Simulation summary

r2SCAN+rVV10//rev-vdW-DF2 predicts that BH3 adsorbed on Ru(10-15) precovered with 2.4 Me-amd per nm² (1.69 nm² cell, Me-amd: N,N'-dimethylacetamidinate) (remark: the same calculation in rev-vdW-DF2 missed its lab check on clean surfaces) has an adsorption energy E$_{ads}$ (negative = bound) of -2.93 eV.
rev-vdW-DF2//r2SCAN+rVV10 predicts that acetic acid adsorbed on Ge(100)-(2×1), with one SH and one H on each dimer, and every SH on the same side of the row (coverage 0.78 per nm², intact) (remark: not checked against measurements) has an adsorption energy (negative if bound) of -0.56 eV.
RPBE-D3//r2SCAN+rVV10 gives aniline adsorbed on bare anatase TiO2(001) (coverage 0.78 per nm², intact) (remark: the real surface's reconstruction is left out; the surface is metastable, as it has a lower form; a bond of the surface opens) an adsorption energy (negative if bound) of -1.76 eV.
r2SCAN+rVV10//rev-vdW-DF2 predicts that RhF$_{4}$* on Al/Rh-terminated RhAl(110) precovered with 7.9 C*/nm² (1.01 nm² cell) (remark: the same calculation in rev-vdW-DF2 missed its lab check on clean surfaces; the surface itself rearranges; the layer rearranges into a lower form than its reference; the layer has a lower arrangement that the search missed; may include a further rebuilding of the surface; the layer is metastable) has an adsorption energy E$_{ads}$ (negative = bound) of -9.59 eV and a ΔΔE_ads vs. clean surface (positive = weaker binding) of -2.75 eV.
rev-vdW-DF2 predicts that SiH2Cl2 adsorbed on Ru/Si-terminated CsCl-type RuSi(110) precovered with 6.2 CO per nm² (0.97 nm² cell) (remark: this method missed its lab check on clean surfaces) has an adsorption energy E$_{ads}$ (negative = bound) of -1.13 eV.
rev-vdW-DF2//r2SCAN+rVV10 gives Zr(NMe2)4 adsorbed on β-Si3N4(0001) with 6.0 OH and 6.0 NH per nm² (coverage 0.67 per nm², intact) (remark: not checked against measurements; the surface is metastable, as it has a lower form; at best metastable, as a reacted form is lower in r2SCAN+rVV10) an adsorption energy (negative if bound) of -0.91 eV.
r2SCAN+rVV10//rev-vdW-DF2 gives Ru(dmbd)(CO)3 adsorbed on Al-terminated RuAl(100) precovered with 1.2 dmbd per nm² (1.61 nm² cell, dmbd: 2,3-dimethylbutadiene) (remark: the same calculation in rev-vdW-DF2 missed its lab check on clean surfaces) an adsorption energy E$_{ads}$ (negative = bound) of -1.32 eV.
RPBE//rev-vdW-DF2 gives HCOOH* on CH$_{2}$CHCH$_{2}$-precovered Ir(111), 2.9 CH$_{2}$CHCH$_{2}$ nm⁻² (1.03 nm² cell) (remark: the same calculation in rev-vdW-DF2 missed its lab check on clean surfaces) an adsorption energy E$_{ads}$ (negative = bound) of 0.35 eV and a ΔΔE_ads vs. clean surface (positive = weaker binding) of 0.40 eV.
r2SCAN+rVV10 gives EtOH adsorbed on Pt(111), with a quarter layer of O in fcc hollows (2×2) (coverage 0.94 per nm², intact) (remark: not checked against measurements) an adsorption energy (negative if bound) of -0.88 eV.
RPBE//rev-vdW-DF2 gives Cu(iPr-amd) adsorbed on Al-terminated θ-CuAl2(001) precovered with 1.1 iPr-amd per nm² (1.83 nm² cell, iPr-amd: N,N'-diisopropylacetamidinate) (remark: the same calculation in rev-vdW-DF2 missed its lab check on clean surfaces) an adsorption energy E$_{ads}$ (negative = bound) of -2.18 eV and a ΔΔE_ads vs. clean surface (positive = weaker binding) of 0.69 eV.
RPBE-D3//r2SCAN+rVV10 gives acetylacetone (enol) adsorbed on AlN(0001), with three F for every four top Al atoms (coverage 1.00 per nm², intact) (remark: not checked against measurements; the slab has an unscreened polarization field; a bond of the surface opens) an adsorption energy (negative if bound) of -3.48 eV.
optB88-vdW//rev-vdW-DF2 predicts that NiCl$_{2}$ adsorbed on the Si-terminated NiSi$_{2}$(111) surface precovered with 15.6 Si atoms/nm² (1.15 nm² cell) (remark: the same calculation in rev-vdW-DF2 missed its lab check on clean surfaces; an adsorbed state may be short-lived; it may split as it lands) has an adsorption energy E$_{ads}$ (negative = bound) of -3.08 eV and a ΔΔE_ads vs. clean surface (positive = weaker binding) of 0.10 eV.
r2SCAN+rVV10//rev-vdW-DF2 predicts that CH$_{3}$ adsorbed on the mixed aluminum/cobalt-terminated (110) face of CoAl already covered with 3.3 PF$_{3}$ species per square nanometer (0.91 nm² cell) (remark: the same calculation in rev-vdW-DF2 missed its lab check on clean surfaces; the slab's lower magnetic state isn't used) has an adsorption energy E$_{ads}$ (negative = bound) of -2.37 eV and a ΔΔE_ads vs. clean surface (positive = weaker binding) of -0.05 eV.
rev-vdW-DF2 gives AlCl3 adsorbed on aluminum-terminated Al3Ta(110) after deposition of 17.2 at./nm² of aluminum (slab area 1.4 × 10⁻¹⁴ cm² per cell) (remark: this method missed its lab check on clean surfaces) an adsorption energy E$_{ads}$ (negative = bound) of -1.21 eV and a ΔΔE_ads vs. clean surface (positive = weaker binding) of 1.11 eV.
HSE06-D3//r2SCAN+rVV10 gives MgCp2 adsorbed on Si(100)-(2×1), with one F on each dimer atom (coverage 0.85 per nm², intact) (remark: not checked against measurements) an adsorption energy (negative if bound) of -0.39 eV.
rev-vdW-DF2//r2SCAN+rVV10 gives InMe3 adsorbed on hydroxylated tetragonal SrTiO3(001), SrO-ended, with 3.3 OH that bridge two Sr and 3.3 lattice OH per nm² (coverage 0.83 per nm², intact) (remark: not checked against measurements; the real surface's reconstruction is left out; the surface is metastable, as it has a lower form; a bond of the surface opens) an adsorption energy (negative if bound) of -1.36 eV.
r2SCAN+rVV10 gives trisilylamine adsorbed on fluorinated rutile SnO2(110), with 4.7 terminal F and 4.7 bridging F per nm² (coverage 0.78 per nm², intact) (remark: not checked against measurements; the gap nearly closes, so it's sensitive to the cell and method; depends on the slab's thickness; at best metastable, as a reacted form is lower in r2SCAN+rVV10) an adsorption energy (negative if bound) of -0.62 eV.
r2SCAN+rVV10//rev-vdW-DF2 gives SiH$_{2}$Cl$_{2}$ adsorbed on a silicon-terminated Mo$_{3}$Si(110) slab precovered with 5.9 iodine atoms per nm² (1.35 nm² cell) (remark: the same calculation in rev-vdW-DF2 missed its lab check on clean surfaces; an adsorbed state may be short-lived) an adsorption energy E$_{ads}$ (negative = bound) of -0.29 eV.
r2SCAN+rVV10 gives MoCl5 adsorbed on fluorinated monoclinic HfO2(001), with 7.6 bridging F per nm² (coverage 0.95 per nm², intact) (remark: not checked against measurements; one of several forms of this termination; the surface is metastable, as it has a lower form) an adsorption energy (negative if bound) of -1.78 eV.
r2SCAN+rVV10 predicts that C$_{2}$H$_{6}$ on hydroxylated β-Ga$_{2}$O$_{3}$(010) carrying 5.8 on-top and 5.8 bridging OH groups per square nanometre (coverage 0.73 per nm², intact) (remark: not checked against measurements) has an adsorption energy (negative if bound) of -0.35 eV.
RPBE//rev-vdW-DF2 predicts that SiH3Cl adsorbed on Si-terminated IrSi(011) (axes b < a < c) precovered with 7.6 Si per nm² (1.57 nm² cell) (remark: the same calculation in rev-vdW-DF2 missed its lab check on clean surfaces) has an adsorption energy E$_{ads}$ (negative = bound) of 0.22 eV.
r2SCAN+rVV10 predicts that SiHMe3 adsorbed on α-cristobalite SiO2(101) with 4.9 F per nm² (coverage 0.61 per nm², intact) (remark: not checked against measurements) has an adsorption energy (negative if bound) of -0.39 eV.
vdW-DF2 predicts that SiH2Cl2 adsorbed on bare tetragonal W2N(001), of the β-Mo2N type (coverage 0.68 per nm², intact) (remark: the same calculation in r2SCAN+rVV10 missed its lab check; the surface is metastable, as it has a lower form; at best metastable, as a reacted form is lower in r2SCAN+rVV10) has an adsorption energy (negative if bound) of -0.55 eV.
r2SCAN+rVV10//rev-vdW-DF2 predicts that TiCl$_{4}$(ads) on Ti$_{5}$Si$_{3}$(0001) with Si/Ti termination (remark: the same calculation in rev-vdW-DF2 missed its lab check; run without spin, with rev-vdW-DF2's change with spin added; the program warned about an electronic state) has an adsorption energy E$_{ads}$ (negative = bound) of -2.92 eV and a formation energy (reference species: Ti(s), HCl(g), H$_{2}$(g)) of -7.97 eV.